amorphous InGaZnO₄, Ga atom (bonded to 4 O; 2.51 Å from the defect) at interstitial H (charge +1; as a hydroxyl; nearest metals Zn at 2.4 Å, Ga at 2.5 Å, In at 2.8 Å, In at 2.9 Å and Zn at 2.9 Å) by HSE06 on r2SCAN geometries (remark: such values missed their lab check; a learned potential made the glass; includes a lasting rearrangement of the glass; the sign means little, as η is near 1) → ⁷¹Ga quadrupole coupling C_Q (eQV_zz/h) 6.2 MHz
amorphous Ga₂O₃, Ga atom (bonded to 4 O at 1.84 to 1.86 Å), pristine, quenched model 4 by LAK on r2SCAN geometries (remark: such values missed their lab check; a learned potential made the glass) → ⁷¹Ga quadrupole coupling C_Q (eQV_zz/h) 13.2 MHz
amorphous In-Ga-Zn-O (In:Ga:Zn = 1:3:2), Ga atom (bonded to 4 O; 3.44 Å from the defect) at interstitial H (charge -1; as a hydroxyl; nearest metals Ga at 2.5 Å, Zn at 2.5 Å, Ga at 2.6 Å, In at 3.0 Å and Zn at 3.4 Å) by LAK on r2SCAN geometries (remark: such values missed their lab check; a learned potential made the glass; metals trap two of the electrons, and in HSE06 such forms are almost never as stable as charge +1) → ⁷¹Ga quadrupole coupling C_Q (eQV_zz/h) -12.9 MHz
a-InGaO (In:Ga = 3:1), Ga atom (bonded to 4 O; 3.84 Å from the defect) at an O vacancy holding one H (charge +1; as H on metal; the missing O was bonded to 4 In; nearest metals In at 2.1 Å, In at 2.2 Å, In at 2.3 Å, In at 3.0 Å and Ga at 3.3 Å) by LAK on r2SCAN geometries (remark: such values missed their lab check; a learned potential made the glass; the sign means little, as η is near 1) → ⁷¹Ga quadrupole coupling C_Q (eQV_zz/h) 18.3 MHz